First-principles data

Formula & Symmetry & Theory & Volume [Å3/atom] \\
\hline
Mg4In4Sn & I4/mmm & r2SCAN meta-GGA & 23.5 \\
monoclinic (BIBr$_2$)(BI$_3$) & Pm, monoclinic & r²SCAN+rVV10 & 36.0 \\